| compound | case | theory | remark | result |
|---|---|---|---|---|
| Cl_Si substitutional defect at the coincidence-site interface of tetragonal-phase WSi₂(110) and N-terminated TiN(111) | one solute atom per 0.71 nm², with TiN strained 1.2% and 0.4% to fit a 4:9 surface-cell match at 0.2° rotation | r2SCAN meta-GGA | not checked against measurements; an idealized interface, with no sites tried inside the TiN | free-surface segregation energy from a substitutional site in bulk WSi₂ (negative if bound), solute on the WSi₂ fracture surface -6.95 eV |
| As substituting for Si at the coincidence interface of tetragonal WSi2(110) with Si-terminated 3C-SiC(111) | one solute atom per 0.71 nm², with SiC strained -1.7% and -2.5% to fit a 4:9 surface-cell match at 0.2° rotation | r2SCAN meta-GGA | not checked against measurements; an idealized interface, with no sites tried inside the SiC; includes a transfer of charge that parted faces wouldn't have | ΔE_seg (substitutional site in bulk WSi₂ → SiC fracture surface, < 0 if bound) -2.43 eV |
| sulfur on W sites in the tetragonal WSi₂(110) / Ta-terminated WC-type TaN(0001) coincidence interface | one solute atom per 0.71 nm², with TaN strained 3.1% and 2.3% to fit a 4:9 surface-cell match at 0.2° rotation | r2SCAN meta-GGA | not checked against measurements; an idealized interface, with no sites tried inside the TaN; the host has moments that may be an artifact; the conductor would break within itself first | ΔE_seg (substitutional site in bulk WSi₂ → TaN fracture surface, < 0 if bound) -8.37 eV |